First-principles data

## clean Al(111) surface, C atom (in C4H10Ga; bonded to 2 H, C and Ga; one of 2 alike) of reacted GaEt3 (split into C4H10Ga (on Al) and C2H5 (on Al)), coverage 0.91 per nm²
r2SCAN ΔSCF on r2SCAN+rVV10 geometries results
remark: its lab check passed, but had no case like this; other products may be lower
EB(C 1s) (EF = 0, calibrated to one experimental line): 283.53 eV

## α-cristobalite SiO2(101), 4.9 Si-H nm⁻², C atom (in C5H9O2; bonded to H and 2 C) of reacted acetylacetone (enol) (turned into C5H9O2 (with H from the slab, on Si)), coverage 0.61 per nm²
PBEsol ΔSCF on r2SCAN+rVV10 geometries results
remark: its lab check passed, but had no case like this; other products may be lower
C 1s core-level binding energy (CLBE, from the surface's pre-adsorption vacuum level, aligned to one measured peak): 289.24 eV

## hydroxyl-covered wurtzite-type ZnO(0001) bearing 5.6 bridge-bonded OH groups per square nanometer, C atom (in C2H3O2; bonded to 2 O and C) of the adsorbed product of the step OH* + AcOH → OAc* + H2O, coverage 0.92 per nm²
r2SCAN ΔSCF on r2SCAN+rVV10 geometries results
remark: the slab has an unscreened polarization field; the slab's own field lowers the top's lines by roughly 0.2 eV against the substrate's; the product may have lower forms; less sure, as electrons probably drifted into a level that the hole pulls down
C 1s core-level binding energy (CLBE, from the surface's pre-adsorption vacuum level, aligned to one measured peak): 291.80 eV

## bare Si(100), with buckled dimers (p(2×2)), C atom (in C12H29N3Ta; bonded to 3 H and C; 4.4 Å above the adsorbate-free surface's top heavy atom; one of 5 alike) of reacted Ta(NtBu)(NEt2)3 (split into C12H29N3Ta (on Si) and C4H10N (on Si)), coverage 0.42 per nm²
r2SCAN ΔSCF on r2SCAN+rVV10 geometries results
remark: its lab check passed, but had no case like this; other products may be lower
C 1s core-level binding energy (CLBE, from the surface's pre-adsorption vacuum level, aligned to one measured peak): 290.68 eV

## clean Mo(110) surface, C atom (bonded to H and 2 C, and to 2 Mo of the surface; one of 2 alike) of intact adsorbed Ru(acac)3, coverage 0.65 per nm²
r2SCAN ΔSCF on r2SCAN+rVV10 geometries results
remark: its lab check passed, but had no case like this; partly dissociated, with a bond stretched by over 18%; at best metastable, as a reacted form is lower
EB(C 1s) (EF = 0, calibrated to one experimental line): 284.35 eV

## clean Pd(111) surface, C atom (in C5MoO5; bonded to O and Mo, and to Pd of the surface; one of 3 alike) of reacted Mo(CO)6 (split into C5MoO5 (on Pd) and CO (on Pd)), coverage 0.95 per nm²
RPBE ΔSCF on r2SCAN+rVV10 geometries results
remark: its lab check passed, but had no case like this; other products may be lower
EB(C 1s) (EF = 0, calibrated to one experimental line): 285.24 eV

## hydroxylated monoclinic ZrO2(-111) surface (4.5 bridging OH/nm²), C atom (bonded to 3 H and C) of intact adsorbed Si(nPr)(OMe)3, coverage 0.75 per nm²
r2SCAN ΔSCF on r2SCAN+rVV10 geometries results
remark: its lab check passed, but had no case like this; a bond of the surface opens
C 1s core-level binding energy (CLBE, from the surface's pre-adsorption vacuum level, aligned to one measured peak): 290.31 eV

## bare Cu(110), C atom (in C2H5Zn; bonded to 2 H, C and Zn) of the adsorbed product of the step ZnEt2 → ZnEt* + Et*, coverage 0.93 per nm²
r2SCAN ΔSCF on r2SCAN+rVV10 geometries results
remark: its lab check passed, but had no case like this; the product may have lower forms
EB(C 1s) (EF = 0, calibrated to one experimental line): 282.96 eV

## Ru(0001)-p(2×2)-O (θ = 1/4, hcp sites), C atom (in a molecule with no bond to the surface; bonded to 2 H, O and C) of intact adsorbed SiMe3(OEt), coverage 0.99 per nm²
r2SCAN ΔSCF on r2SCAN+rVV10 geometries results
remark: its lab check passed, but had no case like this
EB(C 1s) (EF = 0, calibrated to one experimental line): 286.33 eV

## amorphous HfO2 with 6.7 F per nm², C atom (bonded to H and 3 F) of intact adsorbed CHF3, coverage 0.84 per nm²
PBEsol ΔSCF on r2SCAN+rVV10 geometries results
remark: its lab check passed, but had no case like this; one small patch, and a learned potential made the glass; the surface is metastable, as it has a lower form; less sure, as electrons probably drifted into a level that the hole pulls down
C 1s core-level binding energy (CLBE, from the surface's pre-adsorption vacuum level, aligned to one measured peak): 298.19 eV

## bare Si0.5Ge0.5(100) in the p(2×2) buckled-dimer reconstruction, C atom (in C4H10AlO; bonded to 3 H and Al) of reacted AlMe2(OiPr) (split into C4H10AlO (on Ge and Si) and CH3 (on Si)), coverage 0.82 per nm²
HSE06 ΔSCF on r2SCAN+rVV10 geometries results
remark: its lab check passed, but had no case like this; one random arrangement of the alloy; other products may be lower
C 1s core-level binding energy (CLBE, from the surface's pre-adsorption vacuum level, aligned to one measured peak): 288.88 eV

## bare Ag(111), C atom (in C2H5Zn; bonded to 2 H, C and Zn) of the adsorbed product of the step ZnEt2 → ZnEt* + Et*, coverage 0.87 per nm²
RPBE ΔSCF on r2SCAN+rVV10 geometries results
remark: its lab check passed, but had no case like this; the product may have lower forms
EB(C 1s) (EF = 0, calibrated to one experimental line): 283.36 eV